{"compound": "RhGeTe", "space_group": "P21/c", "method": "r²SCAN+rVV10", "magnetic moment [μB per atom]": 0.00}
{"compound": "Ca2Ag17", "space_group": "R-3m", "system": "(01-12) surface", "method": "r2SCAN", "surface energy [J/m²]": 0.92}
{"compound": "ordered PbSnSe1.8S0.2", "space_group": "Cm, #8", "method": "vdW-DF3-opt2", "volume [Å³ per atom]": 27.6}
{"compound": "Al3SiCN3", "space_group": "Cmc21, #36", "method": "r2SCAN", "magnetic moment [μB per atom]": 0.00}
{"compound": "Hf2MoAl3", "space_group": "P63/mmc, #194", "method": "r2SCAN", "root-mean-square Fermi velocity [10⁵ m/s]": 2.37, "plasma frequency along a [eV]": 2.24, "plasma frequency along b [eV]": 2.24, "plasma frequency along c [eV]": 3.12}
{"compound": "TlBa6Ru4NbO18", "space_group": "P-3m1, #164", "method": "r²SCAN+rVV10", "density [g/cm³]": 6.72, "energy above competing phases [meV/atom]": 24, "cohesive energy [eV/atom]": 5.63}
{"compound": "Y2OsRh (211) surface", "space_group": "Fm-3m, #225", "method": "r2SCAN", "surface energy [J/m²]": 1.84}
{"compound": "CrRu15GaGe15", "space_group": "R3, #146", "method": "r²SCANh", "largest atomic moment [μB]": 3.10, "magnetisation [T]": 0.00}
{"compound": "NaY5W12O32", "space_group": "P2/m, #10", "method": "r2SCAN", "electronic permittivity by r2SCAN": 5.27}
{"compound": "Nb", "system": "spin-unpolarized", "lab value": "Nb (Im-3m): cohesive energy 175.2 kcal/mol (298 K); Nb (bcc, Im-3m): density 8.6 g/cm³ (293 K)", "method": "r2SCAN", "density [g/cm³]": 8.57, "cohesive energy [eV/atom]": 6.43, "states at Fermi level [per eV per atom]": 1.418}
{"compound": "Ti10O19 (20-1) surface", "space_group": "C2/m, #12", "method": "r2SCAN", "surface energy [J/m²]": 0.56}
{"compound": "BaCd2ZnTe4", "space_group": "I-4, #82", "method": "HSE06+D3", "theoretical least direct gap [eV]": 0.43, "theoretical band gap with spin-orbit coupling [eV]": 0.11, "density [g/cm³]": 6.21, "energy above competing phases [meV/atom]": 150}
{"compound": "Rb2Nb40Sb11Te4I2", "space_group": "Imm2, #44", "method": "r²SCAN+rVV10", "elongation of the equilibrium shape": 1, "flatness of the equilibrium shape": 12.30, "share of the equilibrium shape on its main form of face [%]": 87, "mean surface energy of the equilibrium shape [J/m²]": 0.34, "sphericity of the equilibrium shape": 0.39}
{"compound": "LiAg5Br6", "space_group": "P3m1, #156", "method": "HSE06", "theoretical least direct gap [eV]": 2.29}
{"compound": "Ca7Ag24CuF48", "space_group": "Cm, #8", "method": "r2SCAN", "formation energy [eV per atom]": -1.98}
{"compound": "In2AsTe", "space_group": "P-3m1, #164", "method": "HSE06", "theoretical least direct gap [eV]": 0.78, "theoretical band gap with spin-orbit coupling [eV]": 0.70}